[a mean-field microkinetic model on RPBE//rev-vdW-DF2 (worse than guessing on published processes)] Ru(C6H6)(CHD)-based thermal ALD of Ru on a Ru(10-15) substrate with N2H4 as the counter-reactant, doses: 10 Pa for 2 s then 100 Pa for 10 s, with 5 s purges, chd: 1,3-cyclohexadiene (remark: this model missed its lab check; every site acts as a step edge in the model; the precursor already loosens a ligand as it lands; the model has no sink for the precursor's carbon, so any that stays limits growth; no growth of Ru, with solid C favoured; that may be false, as this functional puts deposition too far uphill; a gap in growth may be false, as a full layer can jam in the model): net Ru gain per ALD cycle at a substrate temperature of 300 °C = 0.00 atoms/nm²